rutile (TiO$_{2}$), palladium-on-titanium substitution, charge +1, spin 1/2, about C1 symmetry, nucleus: Ti with 6 O at 1.80 to 2.16 Å, 2.16 Å from the atom with the most spin by DD-PBE0 on HSE06 geometries (remark: not checked against measurements; a lower, rearranged state exists; the sign means little, as η is near 1) => nuclear quadrupole coupling constant C$_{Q}$ of ⁴⁷Ti -23.1 MHz